Crystal; Space group; System; measured; Functional; Remark; Result
TaNbAsP; Imm2; -; -; r2SCAN meta-GGA; -; heat of formation -0.9 eV atom⁻¹
ordered Zn0.2Hg0.8Se; I-4; -; -; HSE06 hybrid DFT; -; atomic volume 28 A^3/atom
Sc3SeS; P2/m; -; -; DFT-LDA; -; atomic volume 19 A^3/atom
Ni4PdSc; F-43m; -3% uniaxial deformation along [110]; -; DFT-LDA; -; atomic volume 12 A^3/atom
CdLiSb; F-43m; -; -; MS0; -; heat of formation -0.4 eV atom⁻¹
CuBaO4; P-1; -; -; DFT-LDA; -; heat of formation -1.5 eV atom⁻¹
In2SSe2; Imm2; -; -; r2SCAN meta-GGA; doubtful; directionally averaged hole effective mass (harmonic mean) 1.287 m_0
chalcopyrite MgSiN2; I-42d; +1.5% uniaxial strain along [110]; unstrained MgSiN2 (Pna21): band gap = 5.6 eV (X-ray emission and absorption); GAM; -; calculated bandgap 3.8 eV
NiCo4; Immm; (100)-plane biaxial strain: -1.2%; -; r2SCAN meta-GGA; -; lowest q = 0 optical phonon frequency ν_opt (minus sign if imaginary) 126.1 cm-1
CuAg2Pt3; P-3m1; -2% uniaxial deformation along [11-20]; -; GGA-PBEsol; -; "electronic DOS in a window of about ±0.2 eV centered on the Fermi energy 0.407 states/eV per atom; elastic strain energy 5.379 meV atom⁻¹; applied uniaxial stress (σ > 0 for tension) -6.051 GPa"
Al3AgTi2; Cmmm; (010)-plane biaxial strain: +1.5%; -; GGA-PBEsol; -; "electronic DOS in a window of about ±0.2 eV centered on the Fermi energy 0.514 states/eV per atom; elastic strain energy 4.502 meV atom⁻¹; direction-averaged in-plane stress σ_ip (positive for tension) 2.921 GPa"
InSbSe3; Cmc21; -1.5% uniaxial strain along [100]; -; MACE-MPA-0+D3(BJ) (machine-learned potential); -; atomic volume 26 A^3/atom
Ga3PdIr2; P4/mmm; -; -; optB88-vdW; without LO-TO splitting; highest phonon wavenumber at q = 0 (without LO–TO splitting) 223 cm-1
Sn2Ag; Fm-3m; -; -; r2SCAN meta-GGA; -; atomic volume 25 A^3/atom
TaNb2Pt3Al6; Cmmm; -; -; PET-OMat-S (machine-learned potential); -; heat of formation -0.6 eV atom⁻¹
BiMg2AsP2; P1; -; -; GGA-PBEsol; -; CBM effective mass 0.15 m_0